Simulation summary

compound & case & theory & remark & most negative segregation energy from an interstitial site in bulk CoSi (negative if segregation is favoured) [eV] \\
\hline
F (interstitial) at the commensurate heterointerface of B20-type CoSi(001) and Ru(0001) & 0.96 nm² of interface per solute atom, supercell with 5:15 surface cells, rotation angle 11.6°, in-plane strains in Ru of 2.5% and -1.4% & RPBE & not checked against measurements; an idealized interface, with no sites tried inside the Ru; the interface was relaxed in a higher electronic state & -2.52 \\